First-principles data

With HSE03, we obtain for Fe6Pd3PtNi4 in P1 (remark: doubtful: it includes the strain energy of another functional's geometry) an enthalpy of mixing ΔH_mix from the C2/m end members Fe3Pt2Ni2 and Fe3Pd2Ni2 of -8.98 meV per atom.
Calculations on Fe3PdPtNi2 in P-1 with HSE03 (remark: doubtful: it includes the strain energy of another functional's geometry) yield an enthalpy of mixing ΔH_mix from the C2/m end members Fe3Pt2Ni2 and Fe3Pd2Ni2 of -2.585 meV per atom.